Simulation summary

Q: What does DD-PBE0 on HSE06 geometries give for Y on Al's site next to interstitial H in wurtzite AlN (P63mc) (charge 0, spin 1/2, about Cs symmetry, nucleus: Al with 4 N at 1.87 to 1.89 Å, 4.08 Å from the atom with the most spin) (remark: this charge is never the stable one; the isotropic part lacks core polarization)?
A: The isotropic component of the aluminum-27 hyperfine interaction is 15.0 MHz and the axial part b of the aluminum-27 hyperfine interaction (A∥ = A$_{iso}$ + 2b) is 1.51 MHz.

Task: estimate the r2SCAN on HSE06 geometries result for a Cl-for-O substitution paired with a F-for-O substitution in α-Al$_2$O$_3$ (R$\bar{3}$c, rhombohedral) (charge +1, spin 1/2, about C1 symmetry, nucleus: Al with 4 O at 1.77 to 2.01 Å and 1 Cl at 2.18 Å, 2.56 Å from the atom with the most spin) (remark: this charge is never the stable one; the isotropic part lacks core polarization).
Answer: isotropic component of the aluminum-27 hyperfine interaction 500 MHz and axial part b of the aluminum-27 hyperfine interaction (A∥ = A$_{iso}$ + 2b) 25.2 MHz